DFT results

We ran RPBE//rev-vdW-DF2 on the BH2OC(CF3)(CHC(CF3)(O)) adsorbate on Ru(0001) (remark: the same calculation in rev-vdW-DF2 missed its lab check on binding energies) and found that its harmonic-oscillator adsorption free energy at 10 Pa, 200 °C is 0.55 eV, its harmonic-oscillator adsorption free energy at 10 Pa, 300 °C is 0.86 eV and its harmonic-oscillator adsorption free energy at 10 Pa, 400 °C is 1.17 eV.
We ran PBEsol on the band of the Si-O stretch of OH bonded to Si (mixed with the bend of OH bonded to Si; motion of the slab's own bonds; 3 modes per cell) at the reacting site before the step O-H* + SiMe2(NMe2)2 → O-SiMe(NMe2)2* + CH4 on SiO2(101) (α-cristobalite, 4.9 single silanols/nm²) (A_cell = 1.6 nm²) (remark: not checked against measurements; rough, from few k-points) and found that its infrared intensity per cell, sum of the two in-plane polarizations is 470 km/mol.
When the gas-phase dissociative ionization e⁻ + SiF3(NH2) → SiF2(NH2) + F⁺ + 2 e⁻ is calculated with PBE0-D3(BJ)//ωB97X-D3(BJ) (remark: not checked against measurements), the thermochemical threshold at 0 K is 24.18 eV.
When a single Cu adatom on Mo(110) with Pt in a quarter of its top layer is calculated with transition-state theory on r²SCAN+rVV10 (remark: not checked against measurements; the added element's arrangement is assumed; the prefactor is assumed, and may be tenfold off), the rate constant kex(25 °C) per path for exchange with a surface atom is 0.0070 s⁻¹, the rate constant kex(100 °C) per path for exchange with a surface atom is 6.0 s⁻¹, the rate constant kex(250 °C) per path for exchange with a surface atom is 13000 s⁻¹ and the rate constant kex(400 °C) per path for exchange with a surface atom is 930000 s⁻¹.
When gaseous RuI2(CO)⁺ (cation of: carbonyldiiodoruthenium) is calculated with ωB97M-V//ωB97X-D3(BJ) (remark: a ground state's spin is unsure), the GS spin multiplicity is 2.
We ran transition-state theory on HSE06-D3(BJ)//r²SCAN+rVV10 on the reaction [C6H5S]* + Mo(CO)6 → [C6H5S]Mo(CO)5* + CO at a full inhibitor layer of benzenethiol (bound by PhSH + OH* → C6H5S* + H2O; 2.7 per nm²) on a-Al2O3 (7.2 OH/nm²) (1.11 nm² surface unit cell, gas-phase pressure of 10 Pa) (remark: not checked against measurements; from a constrained structure, not a true saddle; one patch of a glass that a learned potential made; the slab has a lower form; with estimated vibrations) and found that its Arrhenius activation energy referenced to the adsorbed state at 250 °C is 1.39 eV, its log10[k(250 °C)/s⁻¹] for the adsorbed precursor state reacting is -1.2, its log10 of the reverse rate constant in s⁻¹ at 250 °C is 5.6 and its log10 of the fraction of impinging molecules that react at 250 °C is -9.4.
When a substitutional Nb dopant in diamond cubic Si (global-minimum configuration found for each charge state) is calculated with HSE06, the (0/1−) defect level above the top of the valence band is 0.64 eV, the pressure coefficient of ε(0/-1) − EV is -2 meV/GPa and the pressure coefficient of the (0/-1) transition level relative to the conduction band, as depth below the CBM is -16 meV/GPa. When Si (Fd-3m) is measured, the defect level below the conduction band is 0.28 eV (for Nb, acceptor, Nb implanted, junction space-charge techniques).
We ran PBEsol on SrCu2Ga (space group R-3m) (remark: not checked against measurements) and found that its λe-ph is 0.422, its transport electron-phonon coupling constant λtr along a is 0.410, its transport electron-phonon coupling constant λtr along c is 0.505 and its logarithmic average phonon frequency ω_log is 9.84 meV.
We ran ωB97M-V//ωB97X-D3(BJ) on the gas-phase dissociation SiMeBr⁻ → SiMe⁻ + Br (remark: not checked against measurements) and found that its ΔE_diss(0 K) is 4.04 eV.
When complex of Zr_Mo and a nearby H adatom in unsupported monolayer 2H-MoS2 is calculated with HSE06 (remark: the same atoms are lower as another defect; not checked against measurements), the formation energy when neutral (from hcp Zr, H2 gas and bcc Mo) is -0.12 eV.
When a pair made of P replacing Si and O replacing N in beta-Si3N4 (charge +1, spin 1/2, on the N site with 3 Si at a mean 1.73 Å, about Cs symmetry, nucleus: Si with 4 N at 1.71 to 1.79 Å, 2.76 Å from the atom with the most spin, mean of 2 alike) is calculated with HSE06 (remark: this charge is never the stable one; the isotropic part lacks core polarization), the isotropic ²⁹Si hyperfine parameter A_iso is -5.08 MHz and the ²⁹Si anisotropic HFCC A_aniso (A∥ = A_iso + 2A_aniso) is -1.33 MHz.
When an O atom (bonded to 1 Ti at 1.95 Å and 2 Hf at 2.13 to 2.17 Å; 1.6 Å from the defect's centre; 1.9 Å into the monoclinic HfO2(010) from the electrode's outer plane) at an O vacancy (2.1 Å into the monoclinic HfO2(010) from the electrode's outer plane) in a stack of stack of HfO2 (monoclinic, (010) orientation) between TiN(001) electrodes with its oxygen content raised by 7.5 atoms/nm² is calculated with r²SCAN ΔSCF (remark: atoms' shifts narrowly missed their lab check; one small model of the interface; includes a wider rearrangement of the stack; the shift's zero is unsure by a few tenths of an eV), the BE(O 1s) − mean BE(O 1s in defect-free monoclinic HfO2(010), 3–5.5 Å from the metal) is -0.10 eV.
When a Pt interstitial in CoSi2 (space group Fm-3m) is calculated with optB86b-vdW on r²SCAN geometries (remark: not checked against measurements; it pushes an atom of Co off its site), the dissolution energy of Pt, referenced to bulk Pt is -0.33 eV.
We ran B2GP-PLYP-D3(BJ)//ωB97X-D3(BJ) on gaseous MnBr(CO)2 (name: bromodicarbonylmanganese) (remark: not checked against measurements; a ground state's spin is unsure; spin-contaminated) and found that its negative-ion vertical detachment energy is 2.10 eV.
When (benzene)(1,3-cyclohexadiene)ruthenium adsorbed on amorphous Si2N2O with 1.7 NH2, 3.4 OH and 3.4 NH per nm² (molecular adsorption, coverage 0.85 nm⁻²) is calculated with HSE06-D3//r²SCAN+rVV10 (remark: not checked against measurements; one small patch, and a learned potential made the glass; the surface is metastable, as it has a lower form), the ΔE_ads (negative means binding) is -1.00 eV.
When gaseous Sb(vinyl)3 (name: trivinylantimony) is calculated with ωB97M-V//ωB97X-D3(BJ) (remark: not checked against measurements), the vertical ionisation energy (VIE) is 8.46 eV and the adiabatic ionization energy (rearranged cation) is 6.65 eV.